Calculated properties

r2SCAN + T-matrix and Boltzmann transport gives a substitutional Zn impurity at the Si site (Zn_Si) in 3C-silicon carbide (F-43m) (charge state -2, free-carrier scattering neglected, defect concentration 1 × 10²⁰ cm⁻³) (remark: this method missed its lab check on dopants that give free carriers; the defect's scattering is probably a little low) an average phonon-defect scattering rate at 2 THz of 0.21 ns⁻¹, an average phonon-defect scattering rate at 3 THz of 1.9 ns⁻¹, an average phonon-defect scattering rate at 4 THz of 17 ns⁻¹, an average phonon-defect scattering rate at 6 THz of 250 ns⁻¹, an average phonon-defect scattering rate at 8 THz of 71 ns⁻¹ and an average phonon-defect scattering rate at 12 THz of 87 ns⁻¹.